First-principles data

initially clean m-ZrO2(-111) with an adsorbed HCl density of 10.5 × 10¹⁴ cm⁻², 1.33 nm² surface cell / r2SCAN+rVV10 (remark: a rebuilt layer, which a real surface needn't reach; from a provisional projection) / mean Cl-Zr ICOHP (added Cl bonded to 1 Zr): -3.38 eV / mean Cl-Zr bond order ICOBI (added Cl bonded to 1 Zr): 0.55